Calculated properties

Crystal & Symmetry & Functional & Result \\
\hline
B20 CrGe & P213 & DFT (PBEsol) & modulus of elasticity in shear 101 GPa; E 253 GPa \\
KSr$_2$Nb$_3$Os$_8$Sn$_5$ & P4/mmm, no. 123 & r2SCAN meta-GGA & V/N 22 Å3/atom \\
Ti$_{19}$C$_{16}$O$_4$ & P$\bar{3}$m1, no. 164 & r2SCAN meta-GGA & V/N 10 Å3/atom \\
ZnCN$_2$ & I$\bar{4}$m2, no. 119 & r2SCAN meta-GGA & E$_f$ -0.1 eV atom⁻¹ \\